Computed values

isolated neutral Y–Os atom pair, lowest-energy state found, with respect to the isolated atoms | scalar-relativistic PBE0 (remark: not checked against measurements; lacks spin-orbit coupling, which matters here) | V(r = 1.1 Å) 135.2 eV | V(r = 1.2 Å) 81.44 eV | V(r = 1.3 Å) 48.02 eV | V(r = 1.4 Å) 27.10 eV | V(r = 1.5 Å) 14.08 eV | V(r = 1.6 Å) 6.169 eV
isolated neutral He–Se atom pair, lowest-energy state found, with respect to the isolated atoms | scalar-relativistic CCSD(T) (remark: not checked against measurements) | V(r = 1.3 Å) 3.405 eV | V(r = 1.4 Å) 2.548 eV | V(r = 1.5 Å) 2.049 eV | V(r = 1.6 Å) 1.754 eV | V(r = 1.8 Å) 1.458 eV | V(r = 2 Å) 0.765 eV
an isolated pair of neutral Cs and Tl atoms, lowest electronic state found, relative to the separate atoms | scalar-relativistic Hartree-Fock (remark: not checked against measurements; lacks spin-orbit coupling, which matters here) | V(r = 1.2 Å) 168.8 eV | V(r = 1.3 Å) 114.5 eV | V(r = 1.4 Å) 79.20 eV | V(r = 1.5 Å) 55.74 eV | V(r = 1.6 Å) 39.78 eV | V(r = 1.8 Å) 20.95 eV
isolated neutral Os–Pb atom pair, lowest-energy state found, with respect to the isolated atoms | scalar-relativistic PBE0 (remark: not checked against measurements) | V(r = 0.45 Å) 8139.4 eV | V(r = 0.5 Å) 5643.8 eV | V(r = 0.6 Å) 2931.7 eV | V(r = 0.7 Å) 1640.7 eV | V(r = 0.8 Å) 959.0 eV | V(r = 0.9 Å) 580.4 eV